First-principles data

Crystal	Symmetry	System	Functional	Remark	DOS near EF (about ±0.4 eV) [states/eV per atom]
Eu₂PI	R-3m	neutral I vacancy defect, 28-atom cell	PBEsol	doubtful: the average over energy may be far from the value at the Fermi level itself, and can even change the other way	3.580